Calculations on the neutral sulfur vacancy (site 1 of 4) in HgZn₄S₄Se [Cm] (30-atom cell, from the pure elements) with PET-OMat-S (machine-learned potential) yield a formation energy of 3.39 eV.
With GAM, we obtain for the neutral yttrium vacancy in Y₂MnNiO₆ [C2/m] (40-atom cell, from the pure elements) (remark: doubtful: it includes the strain energy of another functional's geometry) a formation energy of 8.59 eV.
Calculations on a neutral zirconium-on-niobium antisite in Zr₃Nb₂Ge₃ [P6₃/mcm] (32-atom cell, from the pure elements) with DFT (r2SCAN) yield a formation energy of -0.32 eV.
Calculations on the neutral gallium vacancy (site 4 of 7) in Ga₇AlP₈ [R3m] (48-atom cell, from the pure elements) with PET-OMat-S (machine-learned potential) yield a formation energy of 4.16 eV.
With DFT (PBEsol), we obtain for the neutral thallium vacancy (site 1 of 3) in Sr₅Tl₃ [Fmmm] (32-atom cell, Tl-rich) a formation energy of 1.28 eV.
Calculations on the neutral gold vacancy in Ti₃Rh₄Au [R3̄m] (32-atom cell, from the pure elements) with DFT (PBEsol) yield a formation energy of 1.69 eV.
With r²SCAN+D3(BJ), we obtain for a neutral native oxygen interstitial in Rb₂KNbO₄ [I4̄2m] (32-atom cell, from the pure elements) a formation energy of 0.13 eV.
Calculations on a neutral Y-on-Ag antisite in Y5Pt2Ag [I4/mcm] (32-atom cell, from the pure elements) with r²SCAN+SOC yield a formation energy of 1.77 eV.
Calculations on a neutral native oxygen interstitial in FrHO [Cmc2₁] (36-atom cell, from the pure elements) with MS1 (remark: doubtful: it includes the strain energy of another functional's geometry) yield a formation energy of 2.10 eV.
Calculations on a neutral Ge vacancy (next to 4 Ge, 2 Ta and 2 Ti) in TiTaCu2Ge4 [P4mm] (32-atom cell, from the pure elements) with DFT (r2SCAN) yield a formation energy of 1.09 eV.
With DFT (r2SCAN), we obtain for a neutral Sc-on-As antisite in SrScAs [P4/nmm] (48-atom cell, from the pure elements) a formation energy of 5.37 eV.
Calculations on a neutral palladium-on-germanium antisite in Pd₂Ge [I4/mmm] (24-atom cell, Pd-rich) with mBEEF (remark: doubtful: it includes the strain energy of another functional's geometry) yield a formation energy of 0.50 eV.
Calculations on a neutral nickel-on-aluminum antisite (14-fold site) in Ru₂NiAl₂ [I4mm] (25-atom cell, from the pure elements) with PET-OMat-S (machine-learned potential) yield a formation energy of 1.44 eV.
Calculations on a neutral tungsten-on-rhodium antisite in Mg₃WRh₄ [I4/mmm] (32-atom cell, from the pure elements) with PET-OMAD-S (machine-learned potential) yield a formation energy of 2.75 eV.
Calculations on the neutral calcium vacancy in CaPdIn₅ [P4/mmm] (28-atom cell, from the pure elements) with DFT (r2SCAN) (remark: doubtful) yield a formation energy of 2.00 eV.
Calculations on a neutral interstitial carbon atom in Y₂HfN₃ [P3̄m1] (24-atom cell, from the pure elements) with DFT (PBEsol) yield a formation energy of 4.23 eV.
With PET-OMAD-S (machine-learned potential), we obtain for a neutral Ga vacancy in Y2ScGa2 [P4/mbm] (30-atom cell, from the pure elements) a formation energy of 2.02 eV.
Calculations on a neutral Mg interstitial in Mg2Ni3In3 [P63/mcm] (32-atom cell, from the pure elements) with hybrid DFT (HSE06) (remark: doubtful: it includes the strain energy of another functional's geometry) yield a formation energy of 0.36 eV.
Calculations on the neutral lanthanum vacancy in La₃VAlS₇ [P6₃] (24-atom cell, from the pure elements) with hybrid DFT (HSE06) (remark: not the ground state; doubtful: it includes the strain energy of another functional's geometry) yield a formation energy of 8.00 eV.
Calculations on the neutral iridium vacancy in Ir₂HgO₆ [P3̄1m] (27-atom cell, from the pure elements) with BLYP (remark: doubtful: it includes the strain energy of another functional's geometry) yield a formation energy of 3.59 eV.
Calculations on a neutral vanadium-on-tungsten antisite in V₃W [P4/mmm] (32-atom cell, W-rich) with r²SCAN+SOC yield a formation energy of 0.17 eV.
Calculations on a neutral thallium-on-tellurium antisite (site 2 of 4) in Tl₂SnTe₅ [Fmmm] (32-atom cell, from the pure elements) with DFT (PBEsol) (remark: doubtful) yield a formation energy of 0.12 eV.
Calculations on the neutral silicon vacancy (site 4 of 6) in SnSi₃ [P1] (32-atom cell, Si-rich) with DFT (r2SCAN) yield a formation energy of 2.68 eV.
With MACE-MPA-0 (machine-learned potential), we obtain for the neutral magnesium vacancy in Mg₂Pt₉Sb [P4/mmm] (24-atom cell, from the pure elements) a formation energy of 3.28 eV.